Calculated properties

Task: estimate the HSE06+D3(BJ) result for C12H12O4 (space group C2/m) (at 1.5 GPa).
Answer: calculated bandgap energy 6.03 eV

Q: What does r²SCAN give for Pt3Ni3Mg2 (space group Pmmm) (on the lattice of Pt3Ni3Zn2)?
A: The calculated bandgap energy is 0.00 eV.

Q: What does v2-sregTM give for CrV2MoN4 (space group P3m1) (P3m1 order with 4% unlike pairs)?
A: The calculated bandgap energy is 0.00 eV.

Q: What does HSE give for LaPdCuZn (space group R3m) (-1.5% biaxial strain in the (0001) plane)?
A: The calculated bandgap energy is 0.00 eV.

Q: What does GGA-PBEsol give for Cd3Zn5Se4Te4 (space group R3m) (-2.25% uniaxial strain along [0001], other dimensions held) (remark: doubtful: the gap is so narrow that the bands may be crossed or inverted)?
A: The calculated bandgap energy is 0.12 eV.

Task: estimate the HSE result for Cs2TlAlCl6 (space group Fm-3m) (+1.5% biaxial strain in the (111) plane, other dimensions held).
Answer: calculated bandgap energy 4.92 eV

Q: What does GGA-PBEsol give for IrPt4Al5 (space group P4/mmm) (on the lattice of IrCo4Al5)?
A: The calculated bandgap energy is 0.00 eV.

Task: estimate the HSE result for LaYbSe2S (space group Cmc21) (+2.25% uniaxial strain along [010]) (remark: doubtful: two programs disagree under PBEsol; 4f levels left out).
Answer: calculated bandgap energy 1.30 eV